MoP in Fm3̄m, no. 225 by TPSS (remark: doubtful: it includes the strain energy of another functional's geometry) => energy relative to the WC-type phase 700.7 meV/atom
WN in Fm-3m by MACE-MPA-0 (machine-learned potential) => energy relative to the WC-type phase 442.3 meV/atom
zinc-blende VN by CHGNet 0.3.0 (machine-learned potential) (remark: not the ground state) => energy relative to the WC-type phase 219.5 meV/atom
delta′-NbN in P63/mmc by revPBE (remark: doubtful: it includes the strain energy of another functional's geometry) => energy relative to the WC-type phase 24.53 meV/atom